Simulation summary

- amorphous InGaZnO4 (cooled at 270 K/ps), In atom (bonded to 6 O; 3.93 Å from the defect) at an O vacancy holding two H (charge 0; as two H on metals; the missing O was bonded to 2 In and 2 Ga; nearest metals Ga at 1.8 Å, In at 2.1 Å, Ga at 2.4 Å, In at 2.5 Å and In at 3.6 Å): LAK on r²SCAN geometries (remark: such values missed their lab check, which had only other elements; a learned potential made the glass) ¹¹⁵In quadrupolar coupling constant C_Q 242 MHz